1. Sr2GeCl6 (#14): r2SCAN+rVV10 shifted to the HSE06 gap lowest photon energy with direct absorption coefficient α_dir ≥ 1 μm⁻¹ 4.67 eV, calculated E_onset − Eg 0.10 eV, lowest photon energy with direct absorption coefficient α_dir ≥ 10 μm⁻¹ 4.76 eV, α at 589 nm (direct transitions only) 0.00 per μm, limiting efficiency of a 0.5-micrometre-thick solar cell based on the direct absorption spectrum 0.0 %